compound & system & functional & result \\
\hline
TS2 for aqueous Si–O hydrolysis of SiF3-OSi(OSiH3)3 (SiO2 cluster model) by H2O & 3 further explicit waters, in pure water, associative path; at this point: H transfer & ωB97M-V/SMD//B3LYP-D4 & WBI(Si–O_leaving) 0.67; intrinsic atomic orbital partial charge on the central silicon atom 2.03 e; IAO charge on the leaving O -1.01 e \\
third transition state in the aqueous cleavage of the Si-O bond of Si(OSiH3)F2-OSiH3 (a cluster model of SiO2) by acid hydrolysis with H3O⁺ & 3 further explicit waters, etchant at 1 mol/L, associative path; at this point: H transfer & ωB97M-V/SMD//B3LYP-D4 & WBI(Si–O_leaving) 0.70; intrinsic atomic orbital partial charge on the central silicon atom 2.00 e; IAO charge on the leaving O -1.01 e \\
third transition state in the aqueous cleavage of the Si-O bond of Si(OH)3-OSiH3 (a cluster model of SiO2) by two HF & 3 further explicit waters, etchant at 1 mol/L, its parts already together, associative path; at this point: Si-O breaks & ωB97M-V/SMD//B3LYP-D4 & WBI(Si–O_leaving) 0.21; intrinsic atomic orbital partial charge on the central silicon atom 1.96 e; IAO charge on the leaving O -0.88 e \\
the first transition state in the aqueous cleavage of the Si-O bond of SiH(OSiH3)2-OSiH3 (a cluster model of hydrogen silsesquioxane) by water (helped by H3PO4) & 3 further explicit waters, etchant at 1 mol/L, associative path; at this point: Si-O forms & ωB97M-V/SMD//B3LYP-D4 & WBI(Si–O_leaving) 0.70; intrinsic atomic orbital partial charge on the central silicon atom 1.62 e; IAO charge on the leaving O -0.99 e; Wiberg index of the developing Si···O bond 0.23 \\
transition state in the aqueous cleavage of the Si-O bond of Si(OSiH3)2(OH)-OSiH3 (a cluster model of SiO2) by HCl & 3 further explicit waters, etchant at 1 mol/L, its parts already together, direct path with no adduct; at this point: Si-Cl forms, Si-O breaks and 2 H transfers & ωB97M-V/SMD//B3LYP-D4 & WBI(Si–O_leaving) 0.19; intrinsic atomic orbital partial charge on the central silicon atom 1.76 e; IAO charge on the leaving O -0.87 e; Wiberg index of the developing Si···Cl bond 0.69 \\
first transition state in the aqueous cleavage of the Si-O bond of Si(OH)F2-OSiH3 (a cluster model of SiO2) by HF with HCl & 3 further explicit waters, etchant at 1 mol/L, its parts already together, associative path; at this point: Si-F forms and H transfer & ωB97M-V/SMD//B3LYP-D4 & WBI(Si–O_leaving) 0.77; intrinsic atomic orbital partial charge on the central silicon atom 2.04 e; IAO charge on the leaving O -1.01 e; Wiberg index of the developing Si···F bond 0.17 \\
second intermediate in the aqueous cleavage of the Si-O bond of Si(NHSiH3)2(OH)-OSiH3 (a cluster model of silicon oxynitride) by HF & 3 further explicit waters, etchant at 1 mol/L, associative path; at this point: adduct & ωB97M-V/SMD//B3LYP-D4 & WBI(Si–O_leaving) 0.33; intrinsic atomic orbital partial charge on the central silicon atom 1.83 e; IAO charge on the leaving O -0.85 e; Si-F Wiberg bond order (new bond) 0.50 \\
first transition state in the aqueous cleavage of the Si-O bond of Si(OH)F2-OH by HF with H3O⁺ & 3 further explicit waters, etchant at 1 mol/L, its parts already together, associative path; at this point: Si-F forms & ωB97M-V/SMD//B3LYP-D4 & WBI(Si–O_leaving) 0.80; intrinsic atomic orbital partial charge on the central silicon atom 2.05 e; IAO charge on the leaving O -0.90 e; Wiberg index of the developing Si···F bond 0.14 \\